Crystal & Space group & System & experiment & Functional & Remark & Result \\
\hline
CN5TaW5 & P3m1, No. 156 & - & - & DFT-PBEsol & - & theoretical energy band gap 0.00 eV \\
trigonal Se & P3221 & -1.5% uniaxial strain along [11-20] & unstrained Se (trigonal, P3121): hole mass = 1.4 m_e (density-of-states) & PBE+D3(BJ) & - & directionally averaged hole effective mass (harmonic mean) 0.231 m0; strain energy 0.456 meV/atom; applied uniaxial stress (σ > 0 for tension) -0.371 GPa \\
C2N4Nb3W3 & Cm, No. 8 & +2.25% biaxial strain in the (001) plane & - & DFT-r2SCAN & - & lattice constant a 12.56 angstrom; unit cell dimension b 3.003 angstrom; c 7.486 angstrom; crystal density 11.68 g/cm^3; mean distance to the closest neighbouring atom 2.173 angstrom; minimum distance from N to its nearest neighbors 2.167 angstrom \\
CoS2SbTe2 & P-6m2, No. 187 & - & - & DFT-r2SCAN & doubtful: it includes the strain energy of another functional's geometry & formation energy per atom 0.14 eV per atom \\
Al3As2Sb & P3m1, No. 156 & +0.75% uniaxial strain along [0001] & - & DFT-PBEsol & - & lowest Γ-point phonon frequency excluding acoustic modes (imaginary reported as negative) 50.88 cm-1 \\
OsPTi & P-62m, No. 189 & - & - & DFT (LDA) & - & N(E) within ~0.2 eV of E_F 0.724 states/eV per atom \\
CoPd & P-6m2, No. 187 & - & - & DFT-PBEsol & - & average volume per atom 12.8 Å^3/atom \\
ordered Mg0.5Zn0.5O & Pmn21, No. 31 & +2% biaxial strain in the (001) plane, other dimensions held & - & PET-OMAD-S (machine-learned potential) & - & strain energy 8.647 meV/atom; mean in-plane normal stress in the tension-positive convention 5.585 GPa \\
Pt4GeSi3 & Pm & +1.6% uniaxial strain along [010] & - & DFT-PBE & - & average volume per atom 15.8 Å^3/atom \\
ordered Cd0.75Zn0.25Te & Cmmm, No. 65 & - & - & DFT-PBE & doubtful: it includes the strain energy of another functional's geometry & formation energy per atom -0.23 eV per atom \\
GeBi4Te7 & P-3m1 & +3.6% uniaxial strain along [11-20], other dimensions held & GeBi4Te7 (P-3m1): electron mass = 0.27 m_e (298 K, conductivity mass, strongly degenerate n-type, plasma-edge reflectivity) & rev-vdW-DF2 & - & electron effective mass 0.12 m0 \\
CNNbTa & P4/mmm, No. 123 & -2.4% biaxial strain in the (100) plane & - & PET-MAD-S 1.6 (machine-learned potential) & - & average volume per atom 10.7 Å^3/atom \\
AsAu2BiO8 & C2, No. 5 & +2% uniaxial strain along [100] & - & DFT-PBE & - & average volume per atom 17.2 Å^3/atom \\
Al4F3N3 & C2, No. 5 & +1% biaxial strain in the (001) plane & - & HSE06@PBE & - & theoretical direct gap E_g,dir 4.417 eV \\
YGa3O6 & R3 & on the lattice of InGa3O6 & - & DFT-PBE & - & theoretical direct gap E_g,dir 3.137 eV \\
C2GeSi2Sn & Imm2, No. 44 & - & - & DFT-PBE & - & formation energy per atom 0.35 eV per atom \\